First-principles data

transition-state theory on r²SCAN+rVV10 gives the reaction HfI4 → HfI3* + I* (with one of the surface's OH pulled off it and onto the Hf in the product's settled form) on Cu2O(100) with 5.6 bridging OH per nm² (a model of copper's native oxide) (1.43 nm² cell, gas at 10 Pa) (remark: this method missed its lab check on sticking probabilities; a lower path may exist; includes a rearrangement of the surface; the saddle covers only part of the step) a log10 of the net rate per site in s⁻¹, ignoring competing reactions (150 °C) of 4.0, a log10 of the net rate per site in s⁻¹, ignoring competing reactions (250 °C) of 3.9, a log10 of the net rate per site in s⁻¹, ignoring competing reactions (350 °C) of 3.9 and a log10 of the net rate per site in s⁻¹, ignoring competing reactions (450 °C) of 3.9.
DFT-HSE06 predicts that Au on a lattice site in Si-I (lowest formation energy configuration for each q) (remark: the spin is unsure) has a lowest principal value of the elastic dipole (positive if it expands the crystal) (charge -1, Fermi level at the valence band top) of -7.9 eV, a middle principal value of the elastic dipole (positive if it expands the crystal) (charge -1, Fermi level at the valence band top) of 5.9 eV and a highest principal value of the elastic dipole (positive if it expands the crystal) (charge -1, Fermi level at the valence band top) of 5.9 eV.
rev-vdW-DF2//r²SCAN+rVV10 gives an inhibitor layer of 3-hexyne (bound by hexyne + H* → C6H11*) on native oxide of Co metal (wurtzite CoO(0001) model, 5.7 bridging OH groups per nm²) (supercell area of 1.40 nm²) (remark: r2SCAN+rVV10 missed its lab check on layers' densities and losses; this layer may not form; this method nearly closes the oxide's gap) a saturation coverage (until sites run out or further molecules gain over 0.5 eV less than the first) of 2.8 molecules per nm².
DFT-r2SCAN predicts that an O atom (bonded to 3 In and 1 Zn; 3.51 Å from the defect) at interstitial H (charge -1; as a hydroxyl; nearest metals Zn at 2.7 Å, In at 2.7 Å, In at 2.8 Å, Zn at 2.8 Å and In at 3.0 Å) in a-In-Zn-O (cation ratio In:Zn = 1:1) (remark: not checked against measurements; a learned potential made the glass; it may ionize in a larger cell; metals trap two of the electrons, and in HSE06 such forms are almost never as stable as charge +1; includes a lasting rearrangement of the glass; without the cell's charged background, about 0.2 eV higher per unit of positive charge; with the core hole its sign may differ) has an initial-state O 1s binding-energy shift (relative to its element's mean in the defect-free film) of -0.49 eV and an initial-state O 1s binding-energy shift (relative to the same atom without the defect) of -0.22 eV.